Calculations on Y3Mg3PtCuGa in P-6 with DFT (r2SCAN) yield a wavelength of the reflectance dip of 630 nm and a R at the reflectance dip of 58 %.

With DFT (r2SCAN), we obtain for Y8Rh5C12 in C2/m an elastic stiffness C11 of 246 GPa, an elastic stiffness C12 of 57.3 GPa, an elastic stiffness C13 of 107 GPa, an elastic stiffness C22 of 180 GPa, an elastic stiffness C23 of 60.3 GPa and an elastic stiffness C33 of 203 GPa.

Calculations on Co2Pt3Zn in P4/mmm with DFT (r2SCAN) yield an electronic DOS at the Fermi energy of 0.55 per eV per atom.

With hybrid DFT (HSE06), we obtain for Rb3Y3NpO8 in R-3m a computed smallest valence-to-conduction band separation at the same k-point of 3.24 eV.

Calculations on SrGaPaO5 in C2/c with r2SCAN shifted to the HSE06 gap + SOC yield a refractive index n at 27° from [100] (λ = 589 nm) of 1.84, a RI at 589 nm (along b) of 1.87 and a n at 589 nm along the indicatrix axis 49° from the crystallographic c axis of 1.87.

With DFT (r2SCAN), we obtain for Cs2KPa2O7 in I4/mmm a 6d-projected local density of states at the Fermi level per eV per protactinium atom of 0.025, a 5f-projected local density of states at the Fermi level per eV per protactinium atom of 0.32 and a 2p-projected local density of states at the Fermi level per eV per oxygen atom of 0.56.

With DFT (r2SCAN), we obtain for TbPt2Ge2 in P4/nmm a formation energy per atom of -0.95 eV/atom.

Calculations on RbMn(CN)3 in P2_1/c with r2SCAN shifted to the HSE06 gap yield a computed offset of the absorption onset above the band gap of 0.18 eV, a direct absorption onset at α = 10 μm⁻¹ of 2.33 eV, a direct optical absorption coefficient α at λ = 589 nm of 0.00 per μm and a maximum theoretical PV efficiency for a 0.5-micrometer-thick absorber (direct absorption only) of 13.7 %.